First-principles data

Crystal; System; Functional; Result
gaseous Fe(dmbd)(CO)2⁻; doublet, anion of: dicarbonyl(2,3-dimethylbutadiene)iron; ωB97X-D3(BJ); "shortest Fe-C distance (center to ligand) 1.748 Å; longest Fe-C distance (center to ligand) 2.115 Å; C-Fe-C angle 98 degrees; smallest C-Fe-dmbd angle 123 degrees; largest C-Fe-dmbd angle 139 degrees"
gaseous Fe(CO)4(SMe2); name: tetracarbonyl(dimethyl sulfide)iron; ωB97X-D3(BJ); "shortest Fe-C distance (center to ligand) 1.786 Å; longest Fe-C distance (center to ligand) 1.794 Å; Fe-S distance 2.279 Å; smallest C-Fe-C angle 91 degrees; largest C-Fe-C angle 121 degrees; smallest C-Fe-S angle 88 degrees"